DFT results

monoclinic HfO2 [P21/c], vacancy of Hf next to a vacancy of O, charge -1, spin 1/2, on the O site with 3 Hf at a mean 2.08 Å, about C1 symmetry, nucleus: Hf with 7 O at 2.01 to 2.26 Å, 2.12 Å from the atom with the most spin | DD-PBE0 on HSE06 geometries (remark: this charge is never the stable one) | local spin population from Voronoi analysis: -0.009 electrons
baddeleyite (zirconia), As_O, at the 4e position, surrounded by 3 zirconium and 1 oxygen atoms averaging 2.21 Å away | DD-RSH-CAM (remark: this method missed its lab check) | transition level ε(+/3+) measured from the VBM: 3.52 eV | transition level ε(+/3+) measured down from the CBM: 2.77 eV | transition level ε(-/+) measured from the VBM: 4.25 eV | transition level ε(-/+) measured down from the CBM: 2.03 eV
rock-salt magnesium oxide, N_O–Na_Mg center, charge +3, C1 symmetry, local vibrational mode: the 2nd highest of 3, an asymmetric O-N-O stretch | DFT (r2SCAN) (remark: its lab check passed, but had no case like this) | isotopic shift in harmonic frequency on replacing the defect's ¹⁴N with ¹⁵N: -14.5 cm⁻¹
the reactant complex of the gas-phase ligand exchange NbBr5 + Al(CH3)3 → Nb(CH3)Br4 + Al(CH3)2Br, singlet | ωB97M-V//ωB97X-D3(BJ) (remark: not checked against measurements) | H_rel (298 K, separated reactants as zero): -29.0 kJ mol⁻¹